First-principles data

ThPr (space group R-3m) by r²SCAN => compression modulus 42 GPa
Mg2ZnO3 (space group Cmc21) by r²SCAN => cell volume per atom 11.8 Å³ per atom